{"formula": "(0001)-oriented corundum O3V2 surface", "sg": "R-3c", "case": "4.7 Å film", "xc": "DFT-PBEsol", "work function [eV]": 3.24, "expt.": "O3V2 (R-3c): work function 4.9 eV (photoemission spectroscopy)"}
{"formula": "Cu2IN2Sc", "sg": "P-6m2", "case": "neutral V(N), 24-atom cell, from the pure elements", "xc": "rev-vdW-DF2", "energy of formation [eV]": -0.66}
{"formula": "hexagonal antiperovskite Ba3NNa", "case": "C(N), 1 in 6", "xc": "DFT (r2SCAN)", "density of electronic states g(E) within roughly 0.4 eV on either side of the Fermi level [states/eV per atom]": 0.695}
{"formula": "willemite-II N4Si3", "sg": "I-43d", "xc": "MS2", "theoretical largest spacing between adjacent energy levels near the Fermi level [eV]": 4.401, "theoretical HOMO-LUMO gap [eV]": 4.401, "expt.": "N4Si3 (amorphous): band gap 5.0 eV (298 K)"}
{"formula": "YGa2", "case": "(11-20) film, about 13 Å thick, with Si for the outermost Ga", "xc": "DFT-PBE", "mean NN distance [Å]": 2.672, "distance between the outermost atomic planes [Å]": 10.66, "separation between a replacement atom and the closest atom in the rest of the thin film [Å]": 2.434}
{"formula": "NbVO5", "sg": "Cm", "case": "(010) surface, 9.3 Å film", "xc": "DFT (r2SCAN)", "mean NN distance [Å]": 1.742, "distance between the top and bottom atomic planes of the slab [Å]": 8.460, "minimum interatomic distance [Å]": 1.598}
{"formula": "(0001)-oriented hcp La surface", "case": "8.9 Å film", "xc": "MACE-MPA-0 (machine-learned potential)", "surface energy σ [J/m²]": 0.59}
{"formula": "Bi2S3Sb2SeTe2", "sg": "Cm", "case": "2D form, 2 layers", "xc": "SevenNet-l3i5+D3(BJ) (machine-learned potential)", "cleavage energy Ecl [J/m²]": 0.45}
{"formula": "In2SSe", "sg": "Cm", "xc": "PET-MAD-S 1.6+D3(BJ) (machine-learned potential)", "atomic volume [Å3/atom]": 27.8}
{"formula": "ScAl2GaO6", "sg": "Cm", "xc": "HSE03", "theoretical band gap Eg [eV]": 5.42}
{"formula": "COSSi2", "sg": "Cc", "xc": "LAK", "remark": "doubtful", "CBM effective mass [m₀]": 0.67}
{"formula": "CoFe2Mn3Pt2", "sg": "C2/m", "xc": "RPBE", "density of electronic states g(E) within roughly 0.4 eV on either side of the Fermi level [states/eV per atom]": 1.122, "near-EF spin polarization [%]": -28.77, "max. atomic spin moment ms [Bohr magnetons]": 3.362}
{"formula": "rhombohedral LiNbO3", "sg": "R3c", "xc": "DFT (LDA)", "remark": "doubtful: it includes the strain energy of another functional's geometry", "E_form [eV per atom]": -2.96, "expt.": "formation enthalpy -1365.2 kJ/mol (hexagonal, 298 K)"}
{"formula": "sphalerite-type TeZn", "xc": "PET-OMat-S (machine-learned potential)", "K0 [GPa]": 41, "expt.": "bulk modulus 51 GPa (cubic ZnS type, mean cation polyhedral modulus, equals crystal's by symmetry)"}
{"formula": "S3SeSn2", "sg": "P1", "case": "Nb(Sn) (site 3 of 4), 1 in 8", "xc": "DFT-PBE", "remark": "doubtful: the moment doesn't fit the electron count, so bands are partly filled on this k-mesh", "total spin magnetic moment of the cell [Bohr magnetons]": 0.556, "max. atomic spin moment ms [Bohr magnetons]": 0.251}
{"formula": "Mg4O5Zn", "sg": "C2/m", "xc": "HSE06@PBE", "theoretical Eg^dir [eV]": 5.686}